Computed values

Task: estimate the transition-state theory with Eckart tunneling on r2SCAN-D4//ωB97X-D3(BJ) result for the gas-phase ligand exchange SiHCl3 + SiH(CH3)3 → SiH2Cl2 + SiCl(CH3)3 (remark: not checked against measurements).
Answer: decadic logarithm of the reaction rate constant in cm³ per molecule per second at 100 °C in the high-pressure limit -35.7, decadic logarithm of the reaction rate constant in cm³ per molecule per second at 200 °C in the high-pressure limit -31.3, decadic logarithm of the reaction rate constant in cm³ per molecule per second at 300 °C in the high-pressure limit -28.3 and decadic logarithm of the reaction rate constant in cm³ per molecule per second at 400 °C in the high-pressure limit -26.3

Task: estimate the transition-state theory with Eckart tunneling on r2SCAN-D4//ωB97X-D3(BJ) result for the gas-phase reaction Si(CH3)3(NHSi(CH3)3) + Si(O)(OSiH3)3 → Si(CH2)(CH3)2(NHSi(CH3)3) + Si(OH)(OSiH3)3 (second reactant: a molecular model of a non-bridging oxygen, which is an Si-O radical; surface modeled: silica) (remark: not checked against measurements; overstated, as the saddle lies below the reactants).
Answer: decadic logarithm of the reaction rate constant in cm³ per molecule per second at 100 °C in the high-pressure limit -12.1, decadic logarithm of the reaction rate constant in cm³ per molecule per second at 200 °C in the high-pressure limit -13.3, decadic logarithm of the reaction rate constant in cm³ per molecule per second at 300 °C in the high-pressure limit -14.1 and decadic logarithm of the reaction rate constant in cm³ per molecule per second at 400 °C in the high-pressure limit -14.6

Task: estimate the transition-state theory with Eckart tunneling on PW6B95-D3(BJ)//ωB97X-D3(BJ) result for the gas-phase abstraction SiHF3 + H → SiF3 + H2.
Answer: decadic logarithm of the reaction rate constant in cm³ per molecule per second at 100 °C in the high-pressure limit -13.2, decadic logarithm of the reaction rate constant in cm³ per molecule per second at 200 °C in the high-pressure limit -12.6, decadic logarithm of the reaction rate constant in cm³ per molecule per second at 300 °C in the high-pressure limit -12.2 and decadic logarithm of the reaction rate constant in cm³ per molecule per second at 400 °C in the high-pressure limit -11.8

Task: estimate the transition-state theory with Eckart tunneling on ωB97M-V//ωB97X-D3(BJ) result for the gas-phase protolysis MoH2Cp2 + HCOOH → MoH2(HCOO)Cp + CpH (remark: this method missed its lab check on rates; needs a change of spin, so may be far slower).
Answer: log10 k (k in cm³ molecule⁻¹ s⁻¹, 100 °C, singlet path, high-pressure limit) -35.3, log10 k (k in cm³ molecule⁻¹ s⁻¹, 200 °C, singlet path, high-pressure limit) -30.9, log10 k (k in cm³ molecule⁻¹ s⁻¹, 300 °C, singlet path, high-pressure limit) -28.0 and log10 k (k in cm³ molecule⁻¹ s⁻¹, 400 °C, singlet path, high-pressure limit) -25.9

Task: estimate the transition-state theory with Eckart tunneling on PBE0-D3(BJ)//ωB97X-D3(BJ) result for the gas-phase abstraction Ru(CH2CHCHCH2)(PhEt) + OH → Ru(cyclo[C(CH2CH2)CHCHCHCHCH])(CH2CHCHCH2) + H2O (PhEt: ethylbenzene) (remark: not checked against measurements; overstated, as the saddle lies below the reactants).
Answer: decadic logarithm of the reaction rate constant in cm³ per molecule per second at 100 °C in the high-pressure limit -10.6, decadic logarithm of the reaction rate constant in cm³ per molecule per second at 200 °C in the high-pressure limit -11.2, decadic logarithm of the reaction rate constant in cm³ per molecule per second at 300 °C in the high-pressure limit -11.6 and decadic logarithm of the reaction rate constant in cm³ per molecule per second at 400 °C in the high-pressure limit -11.8

Q: What does transition-state theory with Eckart tunneling on r2SCAN-D4//ωB97X-D3(BJ) give for the gas-phase reaction of MoCl<sub>4</sub> with HN(CH<sub>3</sub>)<sub>2</sub> to form Mo(N(CH<sub>3</sub>)<sub>2</sub>)Cl<sub>3</sub> by proton transfer and HCl elimination (remark: the same calculation in ωB97M-V missed its lab check on rates)?
A: The decadic logarithm of the reaction rate constant in cm³ per molecule per second at 100 °C in the high-pressure limit is -18.1, the decadic logarithm of the reaction rate constant in cm³ per molecule per second at 200 °C in the high-pressure limit is -17.2, the decadic logarithm of the reaction rate constant in cm³ per molecule per second at 300 °C in the high-pressure limit is -16.5 and the decadic logarithm of the reaction rate constant in cm³ per molecule per second at 400 °C in the high-pressure limit is -16.1.

Task: estimate the transition-state theory with Eckart tunneling on PBE0-D3(BJ)//ωB97X-D3(BJ) result for the gas-phase protolysis Rh(cod)Cp + HI → Rh(cod)I + CpH (cod: 1,5-cyclooctadiene) (remark: the same calculation in ωB97M-V missed its lab check on rates).
Answer: decadic logarithm of the reaction rate constant in cm³ per molecule per second at 100 °C in the high-pressure limit -18.7, decadic logarithm of the reaction rate constant in cm³ per molecule per second at 200 °C in the high-pressure limit -17.7, decadic logarithm of the reaction rate constant in cm³ per molecule per second at 300 °C in the high-pressure limit -17.0 and decadic logarithm of the reaction rate constant in cm³ per molecule per second at 400 °C in the high-pressure limit -16.5

Task: estimate the transition-state theory with Eckart tunneling on CCSD(T)//ωB97X-D3(BJ) result for the gas-phase insertion reaction of SiH<sub>2</sub> with WF<sub>6</sub> giving W(SiH<sub>2</sub>F)F<sub>5</sub> (remark: the same calculation in ωB97M-V missed its lab check on rates; may be far slower at low pressure; its basis overbinds saddles with such heavy atoms, so the barrier is probably too low).
Answer: decadic logarithm of the reaction rate constant in cm³ per molecule per second at 100 °C in the high-pressure limit -15.4, decadic logarithm of the reaction rate constant in cm³ per molecule per second at 200 °C in the high-pressure limit -14.8, decadic logarithm of the reaction rate constant in cm³ per molecule per second at 300 °C in the high-pressure limit -14.3 and decadic logarithm of the reaction rate constant in cm³ per molecule per second at 400 °C in the high-pressure limit -14.0

Task: estimate the transition-state theory with Eckart tunneling on PBE0-D3(BJ)//ωB97X-D3(BJ) result for the gas-phase reaction Ru(C2H5)Cp(CO)2 + HOSiH2OSiH2OH → Ru(OSiH2OSiH2OH)Cp(CO)2 + C2H6 (second reactant: a molecular model of a pair of neighbouring silanols; surface modeled: silica) (remark: not checked against measurements; a proton relay through the neighboring OH wasn't searched, and can be far lower; a lower saddle may exist).
Answer: decadic logarithm of the reaction rate constant in cm³ per molecule per second at 100 °C in the high-pressure limit -36.6, decadic logarithm of the reaction rate constant in cm³ per molecule per second at 200 °C in the high-pressure limit -32.4, decadic logarithm of the reaction rate constant in cm³ per molecule per second at 300 °C in the high-pressure limit -29.7 and decadic logarithm of the reaction rate constant in cm³ per molecule per second at 400 °C in the high-pressure limit -27.8

Q: What does transition-state theory with Eckart tunneling on PBE0-D3(BJ)//ωB97X-D3(BJ) give for the gas-phase conversion of MoOCl<sub>4</sub> to MoOCl<sub>3</sub>I via protonolysis by HI with release of HCl (remark: the same calculation in ωB97M-V missed its lab check on rates)?
A: The decadic logarithm of the reaction rate constant in cm³ per molecule per second at 100 °C in the high-pressure limit is -19.5, the decadic logarithm of the reaction rate constant in cm³ per molecule per second at 200 °C in the high-pressure limit is -18.1, the decadic logarithm of the reaction rate constant in cm³ per molecule per second at 300 °C in the high-pressure limit is -17.2 and the decadic logarithm of the reaction rate constant in cm³ per molecule per second at 400 °C in the high-pressure limit is -16.6.

Q: What does transition-state theory with Eckart tunneling on r2SCAN-D4//ωB97X-D3(BJ) give for the gas-phase conversion of TaF<sub>5</sub> to Ta(NH<sub>2</sub>NH)F<sub>4</sub> via protonolysis by N<sub>2</sub>H<sub>4</sub> with release of HF (remark: the same calculation in ωB97M-V missed its lab check on rates; the pair may be trapped as a complex)?
A: The decadic logarithm of the reaction rate constant in cm³ per molecule per second at 100 °C in the high-pressure limit is -15.6, the decadic logarithm of the reaction rate constant in cm³ per molecule per second at 200 °C in the high-pressure limit is -15.2, the decadic logarithm of the reaction rate constant in cm³ per molecule per second at 300 °C in the high-pressure limit is -15.0 and the decadic logarithm of the reaction rate constant in cm³ per molecule per second at 400 °C in the high-pressure limit is -14.8.

Q: What does transition-state theory with Eckart tunneling on r2SCAN-D4//ωB97X-D3(BJ) give for the gas-phase reaction MoOF4 + Si(OCH3)(OSiH3)3 → MoO(OSi(OSiH3)3)F3 + CH3F (second reactant: a molecular model of a methoxy group; surface modeled: silica) (remark: not checked against measurements)?
A: The decadic logarithm of the reaction rate constant in cm³ per molecule per second at 100 °C in the high-pressure limit is -41.0, the decadic logarithm of the reaction rate constant in cm³ per molecule per second at 200 °C in the high-pressure limit is -35.7, the decadic logarithm of the reaction rate constant in cm³ per molecule per second at 300 °C in the high-pressure limit is -32.2 and the decadic logarithm of the reaction rate constant in cm³ per molecule per second at 400 °C in the high-pressure limit is -29.7.

Q: What does transition-state theory with Eckart tunneling on CCSD(T)//ωB97X-D3(BJ) give for the gas-phase abstraction TaF5 + CH3 → TaF4 + CH3F (remark: not checked against measurements; strong spin-orbit coupling is left out; its basis overbinds saddles with such heavy atoms, so the barrier is probably too low)?
A: The decadic logarithm of the reaction rate constant in cm³ per molecule per second at 100 °C in the high-pressure limit is -35.6, the decadic logarithm of the reaction rate constant in cm³ per molecule per second at 200 °C in the high-pressure limit is -30.7, the decadic logarithm of the reaction rate constant in cm³ per molecule per second at 300 °C in the high-pressure limit is -27.4 and the decadic logarithm of the reaction rate constant in cm³ per molecule per second at 400 °C in the high-pressure limit is -25.1.

Q: What does transition-state theory with Eckart tunneling on PBE0-D3(BJ)//ωB97X-D3(BJ) give for the gas-phase protolysis Rh(C2H4)2(acac) + HCl → Rh(C2H4)2Cl + Hacac (Hacac: acetylacetone (enol), acac: acetylacetonate) (remark: the same calculation in ωB97M-V missed its lab check on rates)?
A: The decadic logarithm of the reaction rate constant in cm³ per molecule per second at 100 °C in the high-pressure limit is -15.9, the decadic logarithm of the reaction rate constant in cm³ per molecule per second at 200 °C in the high-pressure limit is -15.3, the decadic logarithm of the reaction rate constant in cm³ per molecule per second at 300 °C in the high-pressure limit is -14.8 and the decadic logarithm of the reaction rate constant in cm³ per molecule per second at 400 °C in the high-pressure limit is -14.5.

Task: estimate the transition-state theory with Eckart tunneling on PW6B95-D3(BJ)//ωB97X-D3(BJ) result for the gas-phase addition reaction of MoO<sub>2</sub>Br<sub>2</sub> with SiH<sub>2</sub>Cl<sub>2</sub> giving MoO(SiH<sub>2</sub>ClO)Br<sub>2</sub>Cl (remark: not checked against measurements; may be far slower at low pressure).
Answer: decadic logarithm of the reaction rate constant in cm³ per molecule per second at 100 °C in the high-pressure limit -24.8, decadic logarithm of the reaction rate constant in cm³ per molecule per second at 200 °C in the high-pressure limit -22.8, decadic logarithm of the reaction rate constant in cm³ per molecule per second at 300 °C in the high-pressure limit -21.5 and decadic logarithm of the reaction rate constant in cm³ per molecule per second at 400 °C in the high-pressure limit -20.5

Q: What does transition-state theory with Eckart tunneling on r2SCAN-D4//ωB97X-D3(BJ) give for the oxidative addition Fe(CO)<sub>4</sub>(g) + H<sub>2</sub>(g) → FeH<sub>2</sub>(CO)<sub>4</sub>(g) (remark: the same calculation in ωB97M-V missed its lab check on rates; in ωB97M-V at 300 °C it's limited by collisions, so only an upper bound; needs a change of spin, so may be far slower; overstated, as the saddle lies below the reactants; may be far slower at low pressure)?
A: The log10 k (k in cm³ molecule⁻¹ s⁻¹, 100 °C, singlet path, high-pressure limit) is -8.8, the log10 k (k in cm³ molecule⁻¹ s⁻¹, 200 °C, singlet path, high-pressure limit) is -8.8, the log10 k (k in cm³ molecule⁻¹ s⁻¹, 300 °C, singlet path, high-pressure limit) is -8.7 and the log10 k (k in cm³ molecule⁻¹ s⁻¹, 400 °C, singlet path, high-pressure limit) is -8.8.

Q: What does transition-state theory with Eckart tunneling on ωB97M-V//ωB97X-D3(BJ) give for the gas-phase ligand exchange via proton transfer TiCl₄ + (CH₃)₂NNH₂ → Ti(CH₃N(CH₃)NH)Cl₃ + HCl (remark: this method missed its lab check on rates)?
A: The decadic logarithm of the reaction rate constant in cm³ per molecule per second at 100 °C in the high-pressure limit is -16.7, the decadic logarithm of the reaction rate constant in cm³ per molecule per second at 200 °C in the high-pressure limit is -16.3, the decadic logarithm of the reaction rate constant in cm³ per molecule per second at 300 °C in the high-pressure limit is -16.0 and the decadic logarithm of the reaction rate constant in cm³ per molecule per second at 400 °C in the high-pressure limit is -15.8.

Task: estimate the transition-state theory with Eckart tunneling on ωB97M-V//ωB97X-D3(BJ) result for the gas-phase ligand exchange Si(CH3)3(N(CH3)2) + AlH3 → SiH(CH3)2(N(CH3)2) + AlH2(CH3) (remark: not checked against measurements).
Answer: decadic logarithm of the reaction rate constant in cm³ per molecule per second at 100 °C in the high-pressure limit -25.8, decadic logarithm of the reaction rate constant in cm³ per molecule per second at 200 °C in the high-pressure limit -23.6, decadic logarithm of the reaction rate constant in cm³ per molecule per second at 300 °C in the high-pressure limit -22.1 and decadic logarithm of the reaction rate constant in cm³ per molecule per second at 400 °C in the high-pressure limit -21.1

Q: What does transition-state theory with Eckart tunneling on ωB97M-V//ωB97X-D3(BJ) give for the gas-phase reaction MoOCl4 + cyclo[OSiH2OSiH2OSiH2OSiH2] → MoO(OSiH2OSiH2OSiH2OSiH2Cl)Cl3 (second reactant: a molecular model of a siloxane ring of four Si; surface modeled: silica) (remark: not checked against measurements)?
A: The decadic logarithm of the reaction rate constant in cm³ per molecule per second at 100 °C in the high-pressure limit is -24.6, the decadic logarithm of the reaction rate constant in cm³ per molecule per second at 200 °C in the high-pressure limit is -22.8, the decadic logarithm of the reaction rate constant in cm³ per molecule per second at 300 °C in the high-pressure limit is -21.5 and the decadic logarithm of the reaction rate constant in cm³ per molecule per second at 400 °C in the high-pressure limit is -20.6.

Task: estimate the transition-state theory with Eckart tunneling on PBE0-D3(BJ)//ωB97X-D3(BJ) result for the gas-phase reaction Si(OCH3)3(CH2CH2CH3) + cyclo[OSiH2OSiH2OSiH2OSiH2] → Si(OCH3)2(CH2CH2CH3)(OSiH2OSiH2OSiH2OSiH2OCH3) (second reactant: a molecular model of a siloxane ring of four Si; surface modeled: silica) (remark: not checked against measurements).
Answer: decadic logarithm of the reaction rate constant in cm³ per molecule per second at 100 °C in the high-pressure limit -29.4, decadic logarithm of the reaction rate constant in cm³ per molecule per second at 200 °C in the high-pressure limit -26.9, decadic logarithm of the reaction rate constant in cm³ per molecule per second at 300 °C in the high-pressure limit -25.2 and decadic logarithm of the reaction rate constant in cm³ per molecule per second at 400 °C in the high-pressure limit -24.0

Task: estimate the transition-state theory with Eckart tunneling on PW6B95-D3(BJ)//ωB97X-D3(BJ) result for the gas-phase oxidative addition Rh(C2H4)Cp + H2O → RhH(C2H4)Cp(OH) (remark: the same calculation in ωB97M-V missed its lab check on rates; may be far slower at low pressure).
Answer: decadic logarithm of the reaction rate constant in cm³ per molecule per second at 100 °C in the high-pressure limit -19.3, decadic logarithm of the reaction rate constant in cm³ per molecule per second at 200 °C in the high-pressure limit -18.1, decadic logarithm of the reaction rate constant in cm³ per molecule per second at 300 °C in the high-pressure limit -17.3 and decadic logarithm of the reaction rate constant in cm³ per molecule per second at 400 °C in the high-pressure limit -16.7

Q: What does transition-state theory with Eckart tunneling on PBE0-D3(BJ)//ωB97X-D3(BJ) give for the gas-phase reaction SiCl(CH3)3 + SiH3NHSiH3 → Si(CH3)3(N(SiH3)2) + HCl (second reactant: a molecular model of an imide bridge; surface modeled: silicon nitride) (remark: not checked against measurements)?
A: The decadic logarithm of the reaction rate constant in cm³ per molecule per second at 100 °C in the high-pressure limit is -32.9, the decadic logarithm of the reaction rate constant in cm³ per molecule per second at 200 °C in the high-pressure limit is -29.3, the decadic logarithm of the reaction rate constant in cm³ per molecule per second at 300 °C in the high-pressure limit is -26.9 and the decadic logarithm of the reaction rate constant in cm³ per molecule per second at 400 °C in the high-pressure limit is -25.2.

Task: estimate the transition-state theory with Eckart tunneling on r2SCAN-D4//ωB97X-D3(BJ) result for the gas-phase reaction Ru(cyclo[CHCHCHCHN])(EtCp) + Si(NH2)4 → Ru(EtCp)(NH2) + Si(NH2)3(cyclo[NCHCHCHCH]) (second reactant: a molecular model of an amino group; surface modeled: silicon nitride) (remark: not checked against measurements; in ωB97M-V at 300 °C it's limited by the products' separation, so only an upper bound).
Answer: decadic logarithm of the reaction rate constant in cm³ per molecule per second at 100 °C in the high-pressure limit -33.1, decadic logarithm of the reaction rate constant in cm³ per molecule per second at 200 °C in the high-pressure limit -27.8, decadic logarithm of the reaction rate constant in cm³ per molecule per second at 300 °C in the high-pressure limit -24.5 and decadic logarithm of the reaction rate constant in cm³ per molecule per second at 400 °C in the high-pressure limit -22.9

Task: estimate the transition-state theory with Eckart tunneling on CCSD(T)//ωB97X-D3(BJ) result for the gas-phase conversion of IrF<sub>6</sub> to IrClF<sub>5</sub> via protonolysis by HCl with release of HF (remark: the same calculation in ωB97M-V missed its lab check on rates; one step's saddle wasn't found in DFT; strong spin-orbit coupling is left out; its basis overbinds saddles with such heavy atoms, so the barrier is probably too low).
Answer: decadic logarithm of the reaction rate constant in cm³ per molecule per second at 100 °C in the high-pressure limit -27.4, decadic logarithm of the reaction rate constant in cm³ per molecule per second at 200 °C in the high-pressure limit -23.9, decadic logarithm of the reaction rate constant in cm³ per molecule per second at 300 °C in the high-pressure limit -21.7 and decadic logarithm of the reaction rate constant in cm³ per molecule per second at 400 °C in the high-pressure limit -20.0

Task: estimate the transition-state theory with Eckart tunneling on r2SCAN-D4//ωB97X-D3(BJ) result for the gas-phase conversion of SiF<sub>4</sub> to SiF<sub>3</sub>OCH<sub>3</sub> via protonolysis by CH<sub>3</sub>OH with release of HF (remark: the same calculation in ωB97M-V missed its lab check on rates).
Answer: decadic logarithm of the reaction rate constant in cm³ per molecule per second at 100 °C in the high-pressure limit -23.2, decadic logarithm of the reaction rate constant in cm³ per molecule per second at 200 °C in the high-pressure limit -21.2, decadic logarithm of the reaction rate constant in cm³ per molecule per second at 300 °C in the high-pressure limit -19.8 and decadic logarithm of the reaction rate constant in cm³ per molecule per second at 400 °C in the high-pressure limit -18.9

Task: estimate the transition-state theory with Eckart tunneling on PW6B95-D3(BJ)//ωB97X-D3(BJ) result for the gas-phase abstraction Ru(CH2CHCHCH2)(PhEt) + OH → Ru(cyclo[C(CHCH3)CHCHCHCHCH])(CH2CHCHCH2) + H2O (PhEt: ethylbenzene) (remark: not checked against measurements; in ωB97M-V at 300 °C it's limited by collisions, so only an upper bound; overstated, as the saddle lies below the reactants).
Answer: decadic logarithm of the reaction rate constant in cm³ per molecule per second at 100 °C in the high-pressure limit -9.3, decadic logarithm of the reaction rate constant in cm³ per molecule per second at 200 °C in the high-pressure limit -9.2, decadic logarithm of the reaction rate constant in cm³ per molecule per second at 300 °C in the high-pressure limit -9.2 and decadic logarithm of the reaction rate constant in cm³ per molecule per second at 400 °C in the high-pressure limit -9.4

Task: estimate the transition-state theory with Eckart tunneling on PBE0-D3(BJ)//ωB97X-D3(BJ) result for the gas-phase addition reaction of MoO<sub>2</sub>Br<sub>2</sub> with H<sub>2</sub>O giving MoO(OH)<sub>2</sub>Br<sub>2</sub> (remark: not checked against measurements; may be far slower at low pressure).
Answer: decadic logarithm of the reaction rate constant in cm³ per molecule per second at 100 °C in the high-pressure limit -23.1, decadic logarithm of the reaction rate constant in cm³ per molecule per second at 200 °C in the high-pressure limit -21.2, decadic logarithm of the reaction rate constant in cm³ per molecule per second at 300 °C in the high-pressure limit -19.9 and decadic logarithm of the reaction rate constant in cm³ per molecule per second at 400 °C in the high-pressure limit -19.0

Task: estimate the transition-state theory with Eckart tunneling on ωB97M-V//ωB97X-D3(BJ) result for the oxidative addition Ir(CH<sub>2</sub>CHCH<sub>2</sub>)(CO)<sub>3</sub>(g) + SiH<sub>2</sub>Cl<sub>2</sub>(g) → Ir(CH<sub>2</sub>CHCH<sub>2</sub>)(SiH<sub>2</sub>Cl)Cl(CO)<sub>3</sub>(g) (remark: this method missed its lab check on rates; may be far slower at low pressure).
Answer: decadic logarithm of the reaction rate constant in cm³ per molecule per second at 100 °C in the high-pressure limit -31.1, decadic logarithm of the reaction rate constant in cm³ per molecule per second at 200 °C in the high-pressure limit -27.7, decadic logarithm of the reaction rate constant in cm³ per molecule per second at 300 °C in the high-pressure limit -25.5 and decadic logarithm of the reaction rate constant in cm³ per molecule per second at 400 °C in the high-pressure limit -23.9

Q: What does transition-state theory with Eckart tunneling on r2SCAN-D4//ωB97X-D3(BJ) give for the gas-phase addition MoOCl4 + NH3 → Mo(NH2)(OH)Cl4 (remark: not checked against measurements; may be far slower at low pressure)?
A: The decadic logarithm of the reaction rate constant in cm³ per molecule per second at 100 °C in the high-pressure limit is -32.1, the decadic logarithm of the reaction rate constant in cm³ per molecule per second at 200 °C in the high-pressure limit is -28.2, the decadic logarithm of the reaction rate constant in cm³ per molecule per second at 300 °C in the high-pressure limit is -25.5 and the decadic logarithm of the reaction rate constant in cm³ per molecule per second at 400 °C in the high-pressure limit is -23.7.

Task: estimate the transition-state theory with Eckart tunneling on r2SCAN-D4//ωB97X-D3(BJ) result for the gas-phase addition reaction of MoOCl<sub>4</sub> with HI giving Mo(OH)Cl<sub>4</sub>I (remark: not checked against measurements; may be far slower at low pressure).
Answer: decadic logarithm of the reaction rate constant in cm³ per molecule per second at 100 °C in the high-pressure limit -25.5, decadic logarithm of the reaction rate constant in cm³ per molecule per second at 200 °C in the high-pressure limit -23.0, decadic logarithm of the reaction rate constant in cm³ per molecule per second at 300 °C in the high-pressure limit -21.4 and decadic logarithm of the reaction rate constant in cm³ per molecule per second at 400 °C in the high-pressure limit -20.2

Task: estimate the transition-state theory with Eckart tunneling on ωB97M-V//ωB97X-D3(BJ) result for SiHCl<sub>3</sub> + SiCl<sub>3</sub> → SiHCl<sub>2</sub> + SiCl<sub>4</sub> (abstraction, gas phase).
Answer: decadic logarithm of the reaction rate constant in cm³ per molecule per second at 100 °C in the high-pressure limit -24.4, decadic logarithm of the reaction rate constant in cm³ per molecule per second at 200 °C in the high-pressure limit -22.2, decadic logarithm of the reaction rate constant in cm³ per molecule per second at 300 °C in the high-pressure limit -20.8 and decadic logarithm of the reaction rate constant in cm³ per molecule per second at 400 °C in the high-pressure limit -19.7

Q: What does transition-state theory with Eckart tunneling on CCSD(T)//ωB97X-D3(BJ) give for the oxidative addition W(CO)<sub>5</sub>(g) + CH<sub>4</sub>(g) → WH(CH<sub>3</sub>)(CO)<sub>5</sub>(g) (remark: the same calculation in ωB97M-V missed its lab check on rates; may be far slower at low pressure; its basis overbinds saddles with such heavy atoms, so the barrier is probably too low)?
A: The decadic logarithm of the reaction rate constant in cm³ per molecule per second at 100 °C in the high-pressure limit is -21.8, the decadic logarithm of the reaction rate constant in cm³ per molecule per second at 200 °C in the high-pressure limit is -19.7, the decadic logarithm of the reaction rate constant in cm³ per molecule per second at 300 °C in the high-pressure limit is -18.3 and the decadic logarithm of the reaction rate constant in cm³ per molecule per second at 400 °C in the high-pressure limit is -17.3.